Computed values

Ir2Rh (P-3m1) by r²SCAN => volume 14.0 Å³ per atom
Ti2Nb2MoNi (P4mm) by SOGGA => volume 15.3 Å³ per atom
Ca4PdAu3Al4Ge4 (R3m) by PBEsol => volume 21.0 Å³ per atom
CsRbH2BrCl3 (C2) by HSE06 => volume 30.8 Å³ per atom
MgHfNi2 (P4/mmm) by PBEsol => volume 14.5 Å³ per atom
CdZn2HgSTe3 (Amm2) by HSE06 => volume 29.5 Å³ per atom
Pd3Pt3NiSn (Amm2) by r²SCAN => volume 15.1 Å³ per atom
Ga2Se2S3 (Cm) by HSE06 => volume 23.7 Å³ per atom
Ca2Ag3AuGe2S4Se4 (P2) by PET-MAD-S 1.6 (machine-learned potential) (remark: doubtful: it relaxed to a cell whose proportions differ from the given one's by over 8%) => volume 24.0 Å³ per atom
MoSe3 (Cmcm) by rVV10 => volume 25.4 Å³ per atom
Y2CuAl3 (P3m1) by PET-OMat-S (machine-learned potential) => volume 20.6 Å³ per atom
In2Al5GaTe4S4 (Cm) by r2SCAN+D3(BJ) => volume 27.0 Å³ per atom
Rb8Pt2AsP3 (Cm) by r²SCAN => volume 38.5 Å³ per atom
Pt2Al3 (C2/m) by PET-OMat-S (machine-learned potential) => volume 16.3 Å³ per atom
Hf5Zn (P4/mmm) by r²SCAN => volume 21.0 Å³ per atom
Hf2WTiO8 (Cmm2) by r²SCAN => volume 11.7 Å³ per atom
InGa2Sn (P4/nmm) by PBEsol => volume 22.3 Å³ per atom
BaZrNb2O8 (P-3m1) by MACE-MPA-0 (machine-learned potential) => volume 19.0 Å³ per atom
Hg2ZnS3 (Cmc2_1) by HSE06 => volume 23.7 Å³ per atom
MgCd3S2Se2 (Cm) by HSE06 => volume 26.5 Å³ per atom
Hf3ZrNi2Ge2Si2 (Cm) by SevenNet-l3i5 (machine-learned potential) => volume 16.2 Å³ per atom
MnCoAl (P4/nmm) by N12 => volume 11.2 Å³ per atom
RuPd3Si2Ge2 (Pm) by PET-MAD-S 1.6 (machine-learned potential) => volume 15.1 Å³ per atom
MnCo4Te6 (R-3) by HSE06 (remark: not the ground state; doubtful) => volume 21.2 Å³ per atom